Computed values

An O atom (bonded to 1 In, 1 Ga and 1 Zn; 3.37 Å from the defect) at an O vacancy (charge 0; the missing O was bonded to 1 In, 1 Ga and 1 Zn; nearest metals Zn at 2.1 Å, In at 2.3 Å, Ga at 2.5 Å, Ga at 2.6 Å and Zn at 3.2 Å) in a-InGaZnO (In:Ga:Zn = 3:2:1) was studied in LAK on r2SCAN geometries (remark: such values missed their lab check; a learned potential made the glass), where its C_Q(¹⁷O) equals 4.63 MHz.